- Mg4ZnHgAs4 (P3m1), -4.5% uniaxial strain along [0001], other dimensions held: HSEsol calculated band-gap energy 0.6 eV
- Cu2FeSc8 (C2/m, monoclinic): GGA-PBEsol calculated band-gap energy 0.0 eV
- Co9FePd2 (P3m1, trigonal), same cell size and shape as FeCo9Ni2: HSE03 (remark: doubtful: the cell isn't fully relaxed) calculated band-gap energy 0.0 eV
- NiPt5Rh4 (P3m1, trigonal), same cell size and shape as Rh4NiCu5: HSE06 calculated band-gap energy 0.0 eV
- Li2O8Ti3Zn (P2_13, cubic), biaxial ε∥ = -0.8%, (001) plane: r2SCAN50 calculated band-gap energy 8.4 eV
- HfS3SnTe (P3m1, trigonal): HSE06 calculated band-gap energy 0.0 eV
- AuC2GeHf4 (P-6m2, hexagonal), biaxial ε∥ = +1.5%, (0001) plane: HSE06 calculated band-gap energy 0.0 eV
- Br4CuIn (C2/m, monoclinic), (100) plane strained biaxially by +2.4%, remaining dimensions unchanged: r2SCAN+D3(BJ) calculated band-gap energy 0.7 eV
- Ca6In2O (Fm-3m, cubic): r2SCAN+D3(BJ)-ATM calculated band-gap energy 0.0 eV
- BC3Hf4 (Pm-3m, cubic), uniaxial strain ε = +0.8% along [111]: GGA-PBEsol calculated band-gap energy 0.0 eV
- Ca2CuP2Pd (P-6m2, hexagonal), biaxial ε∥ = +2%, (0001) plane: GGA-PBEsol calculated band-gap energy 0.0 eV
- La2Si2O7 (C2/m), at 10 GPa: HSE06 calculated band-gap energy 6.3 eV
- NbRu4Al3 (I4/mmm): HSE06 calculated band-gap energy 0.0 eV
- Al2Cu2HgS5 (Cm, monoclinic): TASK calculated band-gap energy 1.3 eV
- GaIn2SSe2 (P3m1, trigonal): r2SCAN+D3(BJ) calculated band-gap energy 1.0 eV
- GeHf2O8Zr (C2/m, monoclinic): HSE06 calculated band-gap energy 4.1 eV